compound; symmetry; case; functional; result
c-boron nitride; -; pair made of a S-on-N substitution and a vacancy on the B sublattice (S_{N}–V_{B}), charge -2, atom: S with 3 B at 1.79 Å, part of the defect; DFT-r2SCAN; Bader charge of S (ground state) -1.24 e
zinc-blende ZnS; F-43m; Sn on Zn's site, charge +2, atom: S with 1 Sn at 2.42 Å and 3 Zn at 2.44 Å, 2.4 Å from the defect; DFT-r2SCAN; "Bader charge of S (ground state) -0.87 e; change in the Bader charge of S (from the perfect crystal) 0.07 e"
α-quartz silicon dioxide; -; pair made of a Hf-on-Si substitution and a S-on-O substitution (Hf_{Si}–S_{O}), charge 0, atom: S with 1 Si at 2.05 Å and 1 Hf at 2.37 Å, part of the defect; DFT-r2SCAN; Bader charge of S (ground state) -1.23 e